Computed values

Crystal, Space group, Case, Functional, Remark, Volume [Å³/atom]
FrOsF₆, #148, -, SCAN+rVV10, -, 17.3
TiRhAg2, I4/mmm, at 3 GPa, OFR2, -, 15.1
Ca₂LaTaO₆, #148, -, PBEsol, -, 14.2
Zn₃Al, #12, -2% isotropic strain within the (010) plane, HISS, "doubtful: the k-mesh, or the interpolation on it, may be too coarse", 15.4